DFT results

C16H10HgN4O2 (P-1, No. 2) (pressurized to 4 GPa) was studied in r2SCAN+D3(BJ), where its electron effective mass equals 0.62 electron masses.